First-principles data

When PtPd2 (space group I4/mmm) is calculated with DFT (r2SCAN) (remark: without LO-TO splitting), the highest optical phonon frequency at Γ is 195 cm^-1.
We ran DFT-PBEsol on Ga₃AlPAs₃ (space group P3m1, No. 156) (under biaxial strain of +2% in the (0001) plane) (remark: without LO-TO splitting) and found that its highest optical phonon frequency at Γ is 366 cm^-1.